First-principles data

When a Si_Te center (3-fold site) in rhombohedral arsenic(III) telluride (sublattice concentration 1/21) is calculated with rVV10, the substitution energy is 1.14 eV.

We ran PET-OMat-S (machine-learned potential) on ordered Mg0.75Zn0.25CN2 (space group R-3m) and found that its formation energy is -0.55 eV/atom.

When an Au_Ni center (site 6 of 6) in Ni6Cu7Al (space group Amm2) (8.33% Au doping) is calculated with DFT-r2SCAN, the density of states within about 0.4 eV of the Fermi energy is 0.762 states/eV per atom, the spin polarization near EF is -43.54 %, the M_tot per cell is 3.934 μ_B and the largest local spin magnetic moment μ_spin is 0.583 μ_B.

We ran mTASK on a Br_S center (site 1 of 8) in HfZr2SnS8 (space group P3m1) (sublattice concentration 1/24) (remark: doubtful: the moment doesn't fit the electron count, so bands are partly filled on this k-mesh) and found that its M_tot per cell is 0.624 μ_B and its largest local spin magnetic moment μ_spin is 0.076 μ_B.

We ran DFT-r2SCAN on a neutral Ga interstitial in Y6GaAs2Se3 (space group C2/m) (36-atom cell, from the pure elements) and found that its formation energy is 1.92 eV.

We ran EV93 on an Ag_Pt⁰ center in Pt2AgSn4 (space group R-3m) (28-atom supercell) and found that its density of states within about 0.4 eV of the Fermi energy is 0.359 states/eV per atom.

When Ta substituting for Zr (site 1 of 2) in Hf3Zr2Se6Te4 (space group P3m1) (1 in 6) is calculated with DFT-r2SCAN, the density of states within about 0.4 eV of the Fermi energy is 0.252 states/eV per atom.

We ran DFT-r2SCAN on a Fe_Mn center in Zr2VMnGe2 (space group P-4m2) (sublattice concentration 1/4) (remark: doubtful) and found that its lattice parameter along the a axis is 3.771 Å, its c-axis lattice parameter is 7.181 Å, its average distance from the dopant site to its 8 nearest neighbors is 2.616 Å and its volumetric strain based on volume per atom is -0.555 %.

We ran HSE12s on the Ni8SnAs2 (001) surface (space group P-1) (12.0 Å thick film) and found that its density of states within about 0.2 eV of the Fermi energy is 0.448 states/eV per atom.

When a Lu_V center in CsCl-type VRu (12.5% Lu doping) is calculated with PBEsol+SOC (remark: doubtful), the M_tot per cell is 3.93 μ_B and the largest local spin magnetic moment μ_spin is 0.742 μ_B.

When Fe6CoPd3Ni2 (space group P4mm) is calculated with DFT-r2SCAN, the density of states within about 0.4 eV of the Fermi energy is 0.662 states/eV per atom, the spin polarization near EF is -62.20 %, the polycrystalline shear modulus in the Voigt-Reuss-Hill approximation is 75.22 GPa, the Hill Young's modulus EH is 198.3 GPa, the elastic constant C11 is 305.4 GPa and the elastic constant C12 is 82.95 GPa.

We ran BEEF-vdW on the (11-20) surface of ScS (space group P63/mmc) (7.2 Å film) and found that its density of states within about 0.4 eV of the Fermi energy is 0.751 states/eV per atom.